DFT results

We ran r2SCAN+D3(BJ)+SOC on the La-Rh-Ga compound LaRhGa [P4/nmm] and found that its calculated E_g is 0.00 eV.